DFT results

When Sc4S3 (Cmmm) is calculated with r²SCAN, the London penetration depth without defects is 79 nm, the coherence length without defects in r2SCAN, with any correction for spin-orbit coupling is 2585 nm, the product of λ and the phonons' mean square energy in r2SCAN, with any correction for spin-orbit coupling is 220 meV² and the logarithmic mean energy of the phonons that couple in r2SCAN, with any correction for spin-orbit coupling is 20.9 meV.
When C14 Laves phase Tc2Sc is calculated with PBEsol, the London penetration depth without defects is 71 nm and the spread of the superconducting gap over the Fermi surface is 47 %.